DFT results

r2SCAN predicts that Sc3TaN4 (Cmmm) has a density of 7.01 g/cm³, an energy above competing phases of 35 meV/atom, a cohesive energy of 6.90 eV/atom and a states at Fermi level of 0.21 per eV per atom.

the Boltzmann equation for a metal (r²SCAN, scaled by Ziman's formula, with PBEsol's spin-orbit correction) predicts that Ir₂CaGe₂ (I4/mmm, no. 139) has a phonon-limited resistivity at 77 K by Ziman's formula in r2SCAN, with any correction for spin-orbit coupling of 2.82 μΩ cm.

Boltzmann equation in r²SCAN predicts that Ho₂C₂Te (C2/m, no. 12) (temperature: 300, grain: 1) (remark: without scattering by electrons; metallic, and in good metals electrons carry most of the heat; the lattice part leaves out scattering by electrons, so may be too high) has a mean lattice thermal conductivity at 300 K by the Boltzmann equation in r2SCAN of 6.70 W/(m K), a lattice thermal conductivity in its worst direction at 300 K by the Boltzmann equation in r2SCAN of 5.99 W/(m K), a ratio of the best direction's lattice thermal conductivity to the worst's at 300 K by the Boltzmann equation in r2SCAN of 1.26 and a mean lattice thermal conductivity in grains of 1 nm at 300 K by the Boltzmann equation in r2SCAN of 0.555 W/(m K).

r2SCAN gives alpha-V₂Zn₂O₇ a mean linear thermal expansion at 300 K in the full quasi-harmonic approximation by r2SCAN of 1.5 10⁻⁶/K, a share of the positive part of the expansion at 300 K that modes with a negative Grüneisen parameter cancel, by r2SCAN of 67 %, a lowest thermal expansion in any direction at 300 K by r2SCAN of -5.4 10⁻⁶/K and a highest thermal expansion in any direction at 300 K by r2SCAN of 5.4 10⁻⁶/K.

r2SCAN predicts that the (203̄) surface of Al₇Ag₄Ca₃ (C2/m, no. 12) has a work function of 3.62 eV.

r²SCAN, for the best-conducting or the mean polarisation predicts that Cu7Ga (Fm-3m) has an energy of the lowest plasmon for the best-conducting or the mean polarisation of 11.06 eV.

G0W0@HSE06, with spin-orbit coupling where it matters, averaged at 300 K, over all directions gives InSbTe₃ (R3m, no. 160) (start: HSE06, carriers: holes) a mean hole mass by G0W0 of 0.275 mₑ.

TASK predicts that SrGeSe₂ (Pmc2₁, no. 26) has a calculated band gap of 1.29 eV.

r2SCAN predicts that In₃Se₄ (Fd3̄m, no. 227) has a spread of the superconducting gap over the Fermi surface in r2SCAN, with any correction for spin-orbit coupling of 20 %, a London penetration depth without defects in r2SCAN, with any correction for spin-orbit coupling of 80 nm, a coherence length without defects in r2SCAN, with any correction for spin-orbit coupling of 84 nm, a product of λ and the phonons' mean square energy in r2SCAN, with any correction for spin-orbit coupling of 134 meV², a logarithmic mean energy of the phonons that couple in r2SCAN, with any correction for spin-orbit coupling of 8.3 meV and a depairing current density without defects of 18.8 MA/cm².

r²SCAN+rVV10 predicts that the (010) surface of Fe5Ir3 (Cmmm) has a surface energy of 2.83 J/m².

r2SCAN predicts that D019 SnNi₃ has an energy of formation of -0.13 eV per atom. In experiments on it, the formation enthalpy is -24.6 kcal/mol (MgCd3 type, 298 K).

HSEsol gives TaCuRb₂S₄ (Fddd, no. 70) a calculated band gap of 3.40 eV.

strained cells' levels (r²SCAN, without spin-orbit coupling) predicts that SnZn₂GeAs₄ (I4̄, no. 82) has an electrons' deformation potential of 7.2 eV.

r²SCAN+U predicts that Cu₃BaO₄ (Pm3̄n, no. 223) has a calculated least direct gap of 0.51 eV.

r²SCAN, of the electrons alone, at long wavelengths gives Cs₂BaTe₂O₆ (R3̄m, no. 166) a birefringence of 0.111 and a refractive index of 1.737.

r²SCAN+rVV10 gives the (210) surface of N₂O (Pnma, no. 62) a surface energy of 0.09 J/m².